Simulation summary

Q: What does HSE06 on r2SCAN+rVV10 geometries give for antipolar orthorhombic (Pbca) HfO2 doped with 3.12 cat.% Mg, charge-compensated by oxygen vacancies on 1.56% of the O sites (in-plane lattice fixed to the polar phase's (111) plane at -2% biaxial strain, most stable orientation of this phase, one Hf31MgO63 special quasirandom structure) (remark: not checked against measurements)?
A: The computed band gap (counting any defect levels) is 5.53 eV.

Task: estimate the HSE06 on r2SCAN+rVV10 geometries result for wurtzite GaN alloyed with Zn and Nb at 4.17% and 2.08% of the cation sites, respectively (0 GPa, one Ga45Zn2NbN48 quasirandom supercell, spatially uniform +P to −P switching through P6_3/mmc).
Answer: computed band gap (at the transition state) 2.67 eV

Q: What does HSE06 on r2SCAN+rVV10 geometries give for HfO2 in the polar orthorhombic Pca2_1 structure with Al replacing 6.25% and Sc replacing 6.25% of the cations, charge-balanced by vacancies on 3.12% of the O sites (mechanically free, single SQS configuration Hf28Al2Sc2O62, uniform polarization flip, spacer layers turn polar and polar layers turn into spacers)?
A: The computed band gap (at the transition state) is 5.70 eV.

Q: What does r2SCAN+rVV10 give for wurtzite-type ZnO (-2% biaxial strain in the (0001) plane of the film) (remark: the same calculation in HSE06 missed its lab check)?
A: The computed band gap is 1.19 eV.

Q: What does DFT-LDA give for NaCl-type Al0.75Sc0.25N with beryllium substituting for 6.25% of the cations and charge-balancing vacancies at 2.08% of the nitrogen positions (σ = 0, single SQS configuration, Al33Sc12Be3N47) (remark: the same calculation in HSE06 missed its lab check)?
A: The computed band gap (counting any defect levels) is 1.35 eV.

Task: estimate the HSE06 on r2SCAN+rVV10 geometries result for wurtzite AlN alloyed with Zn and Ti at 16.7% and 16.7% of the cation sites, respectively ((0001) thin film under +3% biaxial strain, one quasirandom Al32Zn8Ti8N48 supercell) (remark: this method missed its lab check).
Answer: computed band gap (counting any defect levels) 2.51 eV

Q: What does r2SCAN meta-GGA give for antipolar orthorhombic (Pbca) ZrO2 doped with 6.25 cat.% Al, charge-compensated by oxygen vacancies on 1.56% of the O sites (in-plane lattice fixed to the polar phase's (111) plane at -3% biaxial strain, most stable orientation of this phase, one Zr30Al2O63 special quasirandom structure) (remark: not checked against measurements)?
A: The computed band gap (counting any defect levels) is 4.20 eV.

Q: What does DD-PBE0 on r2SCAN+rVV10 geometries give for perovskite-type SrHfO3 with 2 Ga on the Hf sublattice and 1 vacancy on the O sublattice per 8 formula units (lowest arrangement found, stress-free, space group Amm2) (remark: not checked against measurements)?
A: The computed band gap is 5.19 eV.

Task: estimate the HSE06 on r2SCAN+rVV10 geometries result for (Li, Nb)-codoped GaN in the rocksalt structure (8.33% and 8.33% of cation sites, respectively) (σ = 0, single SQS configuration, Ga40Li4Nb4N48) (remark: this method missed its lab check).
Answer: computed band gap (counting any defect levels) 2.52 eV

Task: estimate the HSE06 on r2SCAN+rVV10 geometries result for magnesium and silicon co-doped AlN, hexagonal BN-like polymorph with planarity enforced, 25% and 25% of cation sites respectively (σ = 0, single SQS configuration, Al24Mg12Si12N48) (remark: this method missed its lab check).
Answer: computed band gap (counting any defect levels) 3.43 eV